Computed values

Q: What does r2SCAN meta-GGA give for neutral Va_O (4-fold site) in orthorhombic CaFeO3 (40-atom simulation cell, with respect to the elemental phases)?
A: The ΔEf is 1.85 eV.

Q: What does MACE-MPA-0 (machine-learned potential) give for Fe4SiGe3 (Im-3m, cubic)?
A: The V/N is 11.3 Å3/atom.

Task: estimate the r2SCAN+SOC result for Pb_Zr (site 4 of 4) in Zr5Te6 (P-3m1, trigonal) (1 in every 15 substituted) (remark: doubtful: it includes the strain energy of another functional's geometry).
Answer: substitutional energy 2.64 eV

Task: estimate the DFT (PBEsol) result for NdAlGe2 (P-3m1).
Answer: V/N 21.4 Å3/atom

Q: What does r2SCAN meta-GGA give for the (110) surface of MnFe3PtNi3 (P4mm) (7.3 Å film)?
A: The work function Φ is 4.65 eV.

Q: What does r2SCAN+rVV10 give for the Na2TlPS4 (100) surface (I-42m, tetragonal) (7.0 Å thick layer)?
A: The E_surf is 0.39 J/m2.

Task: estimate the mBEEF result for Ge_Sb (site 4 of 7) in InGa5AlSb7 (Cm, monoclinic) (1 in every 21 substituted) (remark: doubtful: it includes the strain energy of another functional's geometry).
Answer: substitutional energy 0.63 eV

Task: estimate the MACE-MPA-0 (machine-learned potential) result for neutral Va_Zr (site 1 of 2) in MgZr6Sn (P-6m2, hexagonal) (24-atom simulation cell, with respect to the elemental phases).
Answer: ΔEf 1.81 eV

Q: What does GAM give for neutral Si_Cu in BaCu2Si (R-3m, rhombohedral) (32-atom simulation cell, with respect to the elemental phases) (remark: doubtful: it includes the strain energy of another functional's geometry)?
A: The ΔEf is -0.03 eV.

Q: What does HSE06 hybrid DFT give for Cs3H2F (P-3m1, trigonal)?
A: The calculated width of the largest electronic gap close to EF is 3.803 eV and the calculated energy gap between occupied and unoccupied states is 3.803 eV.

Q: What does MACE-MPA-0 (machine-learned potential) give for GaO (Immm, orthorhombic)?
A: The K0 is 90 GPa.

Q: What does SevenNet-0 (machine-learned potential) give for Os4Si3Ge (R3, rhombohedral)?
A: The enthalpy of formation is -0.34 eV per atom.

Q: What does HSE06 hybrid DFT give for Mo2AsP (Pmc21)?
A: The DOS within ~0.4 eV of EF is 0.394 states/eV per atom, the VRH shear modulus G is 115.1 GPa, the polycrystalline Young's modulus (Hill) is 292.1 GPa, the frequency of the highest optical mode at Γ in the computed cell is 397.5 cm⁻¹, the MoAs–MoP mixing energy (Pnma endmembers as reference) is 23.83 meV atom⁻¹ and the isotropic Poisson ratio (VRH) is 0.269.

Task: estimate the HSE12 result for neutral Va_Se in a sheet of ScSeCl (36 atoms/cell) (remark: doubtful).
Answer: CBM depth below vacuum 4.22 eV

Q: What does r2SCAN+SOC give for Nb2Ti3C5 (C2/m, monoclinic)?
A: The enthalpy of formation is -0.94 eV per atom.

Task: estimate the r2SCAN meta-GGA result for the Y2ScIn2 (101) surface (P4/mbm, tetragonal) (7.6 Å thick layer).
Answer: average nearest-neighbour interatomic distance 3.018 Å, extent of the slab's atomic coordinates along the surface normal 6.410 Å and minimum interatomic distance 2.868 Å

Task: estimate the r2SCAN+rVV10 result for Co_Ga in InGaZnO4 (R3m, rhombohedral) (1 in every 4 substituted).
Answer: total spin moment per cell 2 Bohr magnetons and maximum spin magnetic moment on a single atom 1.755 Bohr magnetons

Task: estimate the DFT (PBEsol) result for Sc_Zr in ZrAgZnSn (Pmmm, orthorhombic) (1 in every 8 substituted).
Answer: DOS within ~0.4 eV of EF 0.367 states/eV per atom

Task: estimate the r2SCAN meta-GGA result for PbCdSe2 (C2/m, monoclinic).
Answer: a-axis lattice constant 7.253 Å, b-axis length 4.188 Å and c 27.55 Å

Task: estimate the sX-LDA result for the Ba2CaS3 (001) surface (Immm, orthorhombic) (13.0 Å thick layer).
Answer: CBM depth below vacuum 1.54 eV

Q: What does TM give for the Sn2Se3 (0001) surface (R-3c, rhombohedral) (9.7 Å thick layer) (remark: doubtful: the cell isn't fully relaxed)?
A: The E_surf is 0.20 J/m2.

Task: estimate the DFT (PBEsol) result for the V5Mo7 (100) surface (C2/m, monoclinic) (6.5 Å thick layer).
Answer: work function Φ 4.80 eV

Task: estimate the DFT (PBEsol) result for the BaPdGa (001) surface (P2_13, cubic) (10.2 Å thick layer).
Answer: DOS within ~0.2 eV of EF 0.627 states/eV per atom

Task: estimate the DFT (PBEsol) result for neutral Y_Sc (site 1 of 3) in YScN2 (C2, monoclinic) (36-atom simulation cell, with respect to the elemental phases).
Answer: ΔEf 0.48 eV

Task: estimate the DFT (PBEsol) result for LaIrZn (P31m).
Answer: DOS within ~0.4 eV of EF 0.502 states/eV per atom

Task: estimate the r2SCAN meta-GGA result for the (10-10) surface of ZrTiN2 (P-3m1) (9.0 Å film).
Answer: average nearest-neighbour interatomic distance 2.065 Å, extent of the slab's atomic coordinates along the surface normal 8.133 Å and minimum interatomic distance 1.911 Å

Task: estimate the WC result for the Pt5NiGe3 (010) surface (Amm2, orthorhombic) (5.8 Å thick layer).
Answer: DOS within ~0.2 eV of EF 0.520 states/eV per atom

Q: What does BEEF-vdW give for the Mn4ZnGaC2 (11-20) surface (P-6m2, hexagonal) (5.7 Å thick layer)?
A: The net magnetic moment μ is 1.04 μ_B/atom.

Q: What does HSE06 hybrid DFT give for neutral O_i in SrLaPt2P2 (P6_3/mmc, hexagonal) (36 atoms/cell)?
A: The DOS within ~0.4 eV of EF is 0.214 states/eV per atom.

Task: estimate the HSE06 hybrid DFT result for MoGeSi (P4/mmm, tetragonal).
Answer: DOS within ~0.2 eV of EF 0.050 states/eV per atom

Q: What does DFT-LDA give for VMo5Ge2 (P-4m2, tetragonal)?
A: The DOS within ~0.4 eV of EF is 0.512 states/eV per atom.

Q: What does r2SCAN meta-GGA give for Hf6HgBiPb (P-6)?
A: The enthalpy of formation is -0.11 eV per atom.